Calculated properties

1. (101) surface of α-cristobalite SiO2 with 4.9 NH2 groups per nm², band of the twist of NH2 bonded to Hf and Si (the higher in wavenumber of 2 such; one mode per cell) at the reacting site after the step N-H* + HfCl4 → N-HfCl3* + HCl, in-plane cell area of 1.6 nm²: GGA-PBEsol (remark: not checked against measurements; one of several forms of this termination; the product may have lower forms) infrared intensity (per cell, field normal to the surface) 5.2 km/mol